Calculated properties

Q: What does DFT-HSE06 give for Ba9LaAu4Bi2 (No. 12) (far configuration)?
A: The calculated energy separation between the highest filled and lowest empty states is 0.000 eV.

Q: What does DFT-HSE06 give for the neutral Ge vacancy in Li2ZnGeO4 (No. 31) (calculated in a cell of 32 atoms)?
A: The calculated energy separation between the highest filled and lowest empty states is 2.538 eV, the cell spin magnetic moment is 4 Bohr magnetons and the largest atomic spin magnetic moment is 0.815 Bohr magnetons.

Task: estimate the DFT-HSE06 result for a Ge substitutional on Sn in HgSnSe (No. 156) (site fraction 1/9).
Answer: calculated energy separation between the highest filled and lowest empty states 0.000 eV

Task: estimate the DFT-r2SCAN result for a neutral Ni vacancy (site 1 of 3) in Ni5O8 (C2/m) (26-atom cell) (remark: not the ground state).
Answer: calculated energy separation between the highest filled and lowest empty states 0.000 eV